## (101) surface of α-cristobalite SiO2 with 4.9 Q³ silanols/nm², band of the O-H stretch of hydrogen-bonded OH bonded to Si (one mode per cell) at the reacting site after the step B-O-H* + Hf(NMe2)4 → B-O-Hf(NMe2)3* + HNMe2 (earlier: BCl3 binds at O-H and loses Cl as HCl, then H2O replaces the grafted group's Cl with OH, releasing HCl (twice)), A_cell = 1.6 nm²
rev-vdW-DF2 results
remark: the product may have lower forms
avg. bond length (stretching bonds): 0.991 Å